Calculated properties

SOGGA run on SrMoNO2 (space group P4/mmm) finished: formation enthalpy = -1.95 eV/atom
r2SCAN meta-GGA run on ZnTa2O6 (space group P42/mnm) finished: formation enthalpy = -2.81 eV/atom
PET-OMat-S (machine-learned potential) run on Ag₃AsSSe₃ (space group Cm, #8) finished: formation enthalpy = -0.08 eV/atom
AM05 run on PtTe₅ (space group Cmmm, #65) (remark: doubtful: it includes the strain energy of another functional's geometry) finished: formation enthalpy = -0.15 eV/atom